DFT results

Q: What does DFT (r2SCAN) give for CaMg2Pt (space group No. 62)?
A: The volumetric mass density is 5.29 g/cm3, the energy above the convex hull of competing phases is -13 meV/atom, the E_coh per atom is 3.48 eV atom⁻¹ and the density of states at the Fermi level is 0.52 per eV per atom.

Task: estimate the r2SCAN+rVV10 result for barium cyanamide (BaCN2) (space group No. 166).
Answer: formation energy per atom -0.9 eV atom⁻¹
When BaCN2 (phase not stated) is measured, the formation enthalpy is -63.6 kcal/mol (298 K).

Task: estimate the r2SCAN+rVV10 result for ReN2H (space group No. 31).
Answer: bulk modulus B 164 GPa

Q: What does DFT (r2SCAN) give for a neutral O vacancy in La3Ir3O11 (space group Pn-3)?
A: The net moment change per monovacancy (ΔM_vac) is 1.57 μB.

Q: What does DFT (r2SCAN) give for KYMnO4 (space group No. 57)?
A: The V/N is 13 Å³ per atom.

Task: estimate the DD-RSH-CAM result for Cs8Pb7SnO12 (space group No. 1).
Answer: calculated band gap energy E_g from DD-RSH-CAM 4.14 eV

Q: What does DFT (r2SCAN) give for CdOsO4 (space group No. 65)?
A: The bulk modulus B is 158 GPa.

Task: estimate the DFT (r2SCAN) result for Mg3Ni2 (space group No. 213).
Answer: formation energy per atom 0.0 eV atom⁻¹

Task: estimate the DFT (PBEsol) result for Mo4RuPd3 (space group P4mm).
Answer: shear modulus μ 85 GPa and Young's modulus 229 GPa

Task: estimate the the study of adsorption in HSE06 (starting from r2SCAN's structures) result for Sc6HfNb5O24 (2-11) (space group No. 2).
Answer: E_ad of H using HSE06 -3.01 eV

Task: estimate the LDA against the same structure relaxed again result for LiGdSiO4 (space group No. 62) (compare: structure).
Answer: LDA energy relative to the lower-energy structure reported for its trial 34 meV/atom

Q: What does DFT (r2SCAN) give for Ti10O19 (space group No. 12)?
A: The V/N is 12 Å³ per atom.